Simulation summary

Task: estimate the HSE06 result for FrRbCuAgTe2 [C2/m, monoclinic].
Answer: mean Ag–neighbor distance (3 nearest neighbors) 2.783 angstrom and mean Cu–neighbor distance (3 nearest neighbors) 2.631 angstrom